rock-salt titanium carbide (Fm-3m, cubic) was studied in r2SCAN+rVV10, where its density equals 4.93 g/cm³, its cohesive energy equals 7.33 eV/atom and its states at Fermi level equals 0.124 per eV per atom. Measurements on it find a density of 4.9 g/cm³ (fibre) and a cohesive energy of 7.15 eV per atom (NaCl type). Within r2SCAN+rVV10, the (100) surface plane of lead polonide (Fm-3m, cubic) (against: InP) is found to have a semilocal ionisation energy of 4.77 eV and a semilocal electron affinity of 4.19 eV. IrMn2 (Cmmm, orthorhombic) was studied in r²SCAN, where its bulk modulus equals 166 GPa. Within r²SCAN, Al2NiZr6 (P-62m, hexagonal) is found to have a shear modulus of 56 GPa and a Young's modulus of 144 GPa. Within r2SCAN+rVV10, WInO4 (P-1, triclinic) is found to have a calculated band gap of 0.75 eV. Within r²SCAN, the (103) surface plane of Pd2NdAs2 (I4/mmm, tetragonal) is found to have an adsorption energy of H by r2SCAN of 0.15 eV, an adsorption energy of CO by r2SCAN of -0.731 eV and an adsorption energy of H less that of CO by r2SCAN of 0.89 eV. The (10-11) surface plane of molybdenum monoboride (P-6m2, hexagonal) was studied in r²SCAN, where its surface energy equals 1.74 J/m². The (110) surface plane of CsCl-type AlPd was studied in r²SCAN, where its work function equals 4.84 eV. Within r²SCAN, the (10-2) surface of Ca8BiTa11O38 (P2) is found to have a surface energy of 1.02 J/m². The (110) surface plane of AlGa4Fe (I4/mcm, tetragonal) was studied in r²SCAN, where its surface energy equals 0.95 J/m². Sr4Ba3O7 (Immm, orthorhombic) was studied in HSE06, where its calculated band gap equals 3.85 eV. Within r²SCAN, the (101) surface plane of Pd2Ni5 (Ibam, orthorhombic) is found to have a work function of 4.68 eV. Within r²SCAN, Sc5SiSe5 (C2/m) is found to have a bulk modulus of 73 GPa. Nb4SrBaN8 (P-31m, trigonal) was studied in r²SCAN, where its volume equals 17.0 Å³ per atom. Within r2SCAN+rVV10, the (010) surface of Au2O(SeO3)2 (Pcca) is found to have an ionization potential of 5.85 eV. CaBa15O4F24 (Cm, monoclinic) was studied in r²SCAN, where its energy of formation equals -3.90 eV per atom.